ensemble Monte Carlo (on r2SCAN's valleys corrected by HSE06) run on orthorhombic TiBi₂O₅ (Cmc2₁), bands: hse06, direction: fastest, kelvin: 600, field: 100, length: 50 finished: maximum electron drift velocity (T = 600 K) = 0.798 10⁷ cm/s, applied field at 600 K needed to bring electrons to 90% of their highest drift velocity = 490 kV/cm, (v_peak − v_d(2E_peak))/v_peak for electrons at 600 K = 19 %, drift velocity of electrons at 600 K in an electric field of 100 kV/cm = 0.21 10⁷ cm/s, electron ⟨E⟩ at 100 kV/cm, 600 K = 0.101 eV, mean electron velocity over the first 50 nm of travel (E = 100 kV/cm, T = 600 K) = 0.21 10⁷ cm/s
ensemble Monte Carlo (on r2SCAN's valleys corrected by HSE06, with an input set by hand) run on monoclinic ZnAg₂SiO₄ (Pc), bands: hse06, direction: fastest, kelvin: 600, field: 100, length: 50, screening: 0.01 (remark: with an input chosen by hand) finished: maximum electron drift velocity (T = 600 K) = 1.30 10⁷ cm/s, applied field at 600 K needed to bring electrons to 90% of their highest drift velocity = 28 kV/cm, threshold field E_th for peak electron velocity at 600 K = 39 kV/cm, (v_peak − v_d(2E_peak))/v_peak for electrons at 600 K = 25 %, drift velocity of electrons at 600 K in an electric field of 100 kV/cm = 0.82 10⁷ cm/s, electron ⟨E⟩ at 100 kV/cm, 600 K = 1.84 eV